Computed values

hafnium titanium germanide (HfTiGe) (space group I4/mmm), neutral Ge antisite on the Hf site (GeHf), 30-atom cell | PBEsol | electronic DOS in a window of about ±0.4 eV centered on the Fermi energy: 0.790 states/eV per atom
YB (space group Cmcm), (100) surface, 8.8 Å film | PBEsol | electronic DOS in a window of about ±0.2 eV centered on the Fermi energy: 0.680 states/eV per atom
indium gallium aluminum antimonide (In4GaAlSb6) (space group P3m1), Sn on the In site (SnIn) (site 2 of 4), 25% Sn | PBEsol | calculated energy separation between the highest filled and lowest empty states: 0.000 eV
intermetallic TiMnIrSn (space group F-43m) | r²SCAN+rVV10 (remark: doubtful: it includes the strain energy of another functional's geometry) | ΔHf: -0.43 eV/atom
trigonal Na3InCl6, (0001) slab, 12.4 Å film | r2SCAN | electron affinity χ: 4.17 eV
Ag2 S1 Se3 Si1 Sr1 (space group P1), neutral Se vacancy (VSe) (site 1 of 3), 32-atom cell, from the pure elements | OFR2 (remark: doubtful: it includes the strain energy of another functional's geometry) | formation enthalpy: 2.06 eV
intermetallic Nb8Au (space group I4/mmm), (101) slab, 6.4 Å film | MS1 | electron work function: 3.64 eV
Cd2 Mg2 Se1 Te3 (space group Pm) | PBEsol | bulk elastic modulus: 41 GPa
intermetallic Ti2NbZn3 (space group P4/mmm) | LDA+SOC | calculated bandgap: 0.00 eV
intermetallic Zr2PdAl3 (space group P6_3/mmc), (10-10) slab, 9.2 Å film | HSE06 | electronic DOS in a window of about ±0.2 eV centered on the Fermi energy: 0.718 states/eV per atom
cadmium zinc telluride (Cd4Zn3Te7) (space group Imm2), Sb on the Cd site (SbCd) (site 4 of 4), 1 in 8 | r²SCAN+D3(BJ) | net μ_spin per cell: 1 μ_B | maximum local spin moment: 0.367 μ_B
scandium cobalt antimonide (ScCo4Sb2) (space group P4_2/mnm), (100) slab, 10.9 Å film | PBEsol | γ_surf: 1.60 J m⁻²